W on Hf's site next to interstitial H in monoclinic HfO2 (space group P21/c) (charge +1, spin 1, about C1 symmetry, nucleus: O with 1 W at 2.01 Å and 2 Hf at 2.07 to 2.16 Å, 2.01 Å from the atom with the most spin) was studied in DD-PBE0 on HSE06 geometries, where its ¹⁷O hyperfine coupling (A_xx + A_yy + A_zz)/3 equals -0.55 MHz, its anisotropic part b of the ¹⁷O hyperfine interaction (A∥ = a_iso + 2b) equals -2.84 MHz, its ¹⁷O C_Q equals -2.31 MHz and its Voronoi atomic spin population ρ equals 0.070 electrons.
The C–Hf complex (C_Al–Hf_Al) in sapphire (aluminum(III) oxide) (charge +1, spin 1/2, about C3 symmetry, nucleus: O with 1 C at 1.39 Å and 3 Al at 1.96 to 2.21 Å, 1.39 Å from the atom with the most spin, mean of 3 alike) was studied in HSE06 (remark: this charge is never the stable one), where its ¹⁷O hyperfine coupling (A_xx + A_yy + A_zz)/3 equals -36.0 MHz, its anisotropic part b of the ¹⁷O hyperfine interaction (A∥ = a_iso + 2b) equals -12.7 MHz, its ¹⁷O C_Q equals -9.25 MHz, its electric field gradient asymmetry parameter equals 0.23, its Voronoi atomic spin population ρ equals 0.065 electrons and its s contribution to the site's PAW-sphere spin magnetisation equals 0.004 electrons.